Simulation summary

AlH2(EtCp) adsorbed on Al/Co-terminated CoAl(110) was studied in rev-vdW-DF2 (remark: some starts fell apart, so it may be short-lived), where its intra-adsorbate Al–C bond length equals 2.21 Å and its max. Al-H bond length (adsorbate) equals 1.95 Å.
Within rev-vdW-DF2, the Al(C2H5)3 adsorbate on the Al termination of θ-CuAl2(001) with an existing chlorine adlayer of 8.2 atoms nm⁻² (1.46 nm² cell) (remark: the surface itself rearranges) is found to have an intra-adsorbate Al–C bond length of 1.99 Å and a length of the longest C-C bond within the adsorbed species of 1.54 Å.
Within rev-vdW-DF2, Al(N(CH3)2)2Cp adsorbed on Al-terminated γ-TiAl(110) is found to have an intra-adsorbate Al–C bond length of 2.14 Å.
Al(CH3CH(CH2)CH3)3 adsorbed on Al/Ni-terminated NiAl(110) precovered with 3.0 (Cp) per nm² (1.64 nm² cell) was studied in rev-vdW-DF2 (remark: it may split as it lands), where its intra-adsorbate Al–C bond length equals 2.00 Å and its length of the longest C-C bond within the adsorbed species equals 1.54 Å.
Al(C2H5)(acac) adsorbed on Al/Sc-terminated Al3Sc(111) (acac: acetylacetonate) was studied in rev-vdW-DF2, where its intra-adsorbate Al–C bond length equals 1.97 Å, its length of the longest C-C bond within the adsorbed species equals 1.54 Å, its max. Al-O bond length (adsorbate) equals 1.91 Å and its max. C-O bond length (adsorbate) equals 1.49 Å.